DFT results

compound, symmetry, method, shear modulus (VRH average) [GPa], Hill Young's modulus EH [GPa], VRH Poisson's ratio, longitudinal sound velocity vl (polycrystalline) [km/s], transverse sound velocity vt of the polycrystalline aggregate [km/s], θD^el [K]
orthorhombic NiRuSi2, Pmn21, DFT (PBE), 114.4, 287.1, 0.254, 7.098, 4.074, 573.0